Simulation summary

formula; space group; system; functional; remark; result
Sc4SbTe3; Cmmm; -; PBEsol; -; density of states within about 0.4 eV of the Fermi energy 0.631 states/eV per atom
ZrSnSe4; Pmn21; -; vdW-DF-cx; -; density of states within about 0.4 eV of the Fermi energy 0.310 states/eV per atom
Sr2RuRhO6; R-3; Na substituting for Sr, 1 in 6; HISS; doubtful: the cell isn't fully relaxed; "density of states within about 0.4 eV of the Fermi energy 0.013 states/eV per atom; M_tot per cell 10 μB; largest on-site spin moment 1.835 μB"
Mg2Pt9Sb; P4/mmm; neutral Pt vacancy (site 2 of 4), 24-atom cell; r2SCAN; -; density of states within about 0.4 eV of the Fermi energy 0.569 states/eV per atom
V2CoAl; I4/mmm; neutral missing vanadium atom (next to 4 Al, 2 Co and 8 V), 32-site supercell; LDA; -; "density of states within about 0.4 eV of the Fermi energy 1.055 states/eV per atom; spin polarization ratio near the Fermi energy 0.00 %; M_tot per cell 1.49 μB; largest on-site spin moment 0.188 μB"
SrMoNiP2; I-4m2; neutral Sr vacancy, 25-atom cell; TM; -; density of states within about 0.4 eV of the Fermi energy 0.533 states/eV per atom
IrCuAl2; Fm-3m; Pb on the Al site, 1/16 substitution; SG4; -; density of states within about 0.4 eV of the Fermi energy 0.380 states/eV per atom
Hf2Zr2CN; Cmmm; -; r2SCAN+D3(BJ); -; density of states within about 0.4 eV of the Fermi energy 0.481 states/eV per atom
Ag5In; P-62m; Ga on the In site, 1/6 substitution; r2SCAN; -; density of states within about 0.4 eV of the Fermi energy 0.268 states/eV per atom
TaMo2RuGe8; Pm; neutral Ge vacancy (site 6 of 8), 24-atom cell; PBEsol; -; density of states within about 0.4 eV of the Fermi energy 0.417 states/eV per atom
Y3Zn; P4/mmm; -; r2SCAN+SOC; -; density of states within about 0.4 eV of the Fermi energy 1.204 states/eV per atom
Cu2SiTe4; P-42m; Sb on the Cu site, 1/8 substitution; r2SCAN+SOC; -; density of states within about 0.4 eV of the Fermi energy 0.508 states/eV per atom
Ba3La6CoCu2; P-31m; -; PBEsol; -; "density of states within about 0.4 eV of the Fermi energy 1.541 states/eV per atom; highest Gamma-point phonon wavenumber of the calculated cell 145.6 cm⁻¹"
Fe2Pt3Ni3; Pmmm; neutral interstitial B, 32-site supercell; r2SCAN; -; "density of states within about 0.4 eV of the Fermi energy 0.627 states/eV per atom; spin polarization ratio near the Fermi energy -58.59 %; M_tot per cell 39.53 μB; largest on-site spin moment 3.430 μB"
TiTa3Nb2C3; P3m1; neutral C vacancy (site 3 of 3), 36-atom cell; r2SCAN+D3(BJ)-ATM; -; density of states within about 0.4 eV of the Fermi energy 0.466 states/eV per atom
distrontium cuprate (Sr2CuO3); Immm; Pd on the Cu site, 1/5 substitution; PBEsol; -; density of states within about 0.4 eV of the Fermi energy 0.110 states/eV per atom